KCNS, (010) film, about 13 Å thick, with Te for the outermost S
functional: DFT-PBEsol
E_vac − E_VBM: 5.57 eV

RbCuO2 (Cmcm), (100) facet, 9.7 Å film
functional: DFT (LDA)
E_vac − E_CBM: 3.25 eV

lithium borocarbide (LiBC) (P-6m2)
functional: GAM
computed E_gap: 0.00 eV

NiPtO3 (R-3), sulfur incorporated on the oxygen sublattice (SO), 1 in 24
functional: DFT (r2SCAN)
remark: not the ground state
unit-cell edge length a: 5.189 Å
c-axis lattice parameter: 13.81 Å
average of the 4 shortest interatomic distances from the doping site: 2.203 Å
ΔV/V (per-atom volumes): 2.418 %

TaNbW2 (Fm-3m), neutral Ta vacancy, 32-atom cell
functional: hybrid DFT (HSE06)
average DOS within approximately ±0.4 eV of the Fermi level: 0.621 states/eV per atom

Y3SeS2 (P-3m1), neutral nitrogen interstitial (N_i), 24-atom cell, from the pure elements
functional: DFT (r2SCAN)
defect formation enthalpy ΔH_f: -0.93 eV

Al5As3Sb2 (Cm), tin incorporated on the antimony sublattice (SnSb), 1 in 6
functional: DFT (LDA)
remark: doubtful: the moment doesn't fit the electron count, so bands are partly filled on this k-mesh
computed HOMO-LUMO energy gap ΔE_HL: 0.000 eV

TaNb2VN4 (P3m1), (11-20) facet, 7.2 Å film
functional: optPBE-vdW
magnetization M: 0.01 μ_B/atom

Y2IrSi (C2)
functional: r2SCAN+SOC
average DOS within approximately ±0.4 eV of the Fermi level: 0.675 states/eV per atom

Li2In2SiS6 (Cc), neutral indium-on-lithium antisite defect (InLi) (site 2 of 2), 44-atom cell, from the pure elements
functional: optB88-vdW
remark: doubtful: it includes the strain energy of another functional's geometry
defect formation enthalpy ΔH_f: 2.51 eV

YbRu2Ge2 (I4/mmm), (100) facet, 8.4 Å film
functional: hybrid DFT (HSE06)
remark: doubtful: it includes the strain energy of another functional's geometry
specific surface energy: 1.85 J m⁻²

La2Zn4SnGe3 (P-4m2), neutral zinc vacancy defect (VZn) (site 3 of 3), 30-atom cell
functional: DFT-PBEsol
average DOS within approximately ±0.4 eV of the Fermi level: 0.340 states/eV per atom

SrAg3Ga2 (C2/m)
functional: hybrid DFT (HSE06)
remark: doubtful: it includes the strain energy of another functional's geometry
formation energy per atom: -0.22 eV atom⁻¹

Ti5Cr2C2N5 (R3m), lead incorporated on the titanium sublattice (PbTi) (site 3 of 5), 20% Pb
functional: HSE12
total spin moment per cell: 5.449 Bohr magnetons
max. atomic spin moment m_s: 2.568 Bohr magnetons

La2AsSe (P4/mmm), (110) surface, 12.1 Å film
functional: r2SCAN+SOC
remark: doubtful
average DOS within approximately ±0.2 eV of the Fermi level: 0.327 states/eV per atom

MgCd3SeTe3 (Amm2), chlorine incorporated on the selenium sublattice (ClSe), 1 in 4
functional: DFT (r2SCAN)
computed maximum gap around the Fermi energy: 1.118 eV
computed HOMO-LUMO energy gap ΔE_HL: 0.000 eV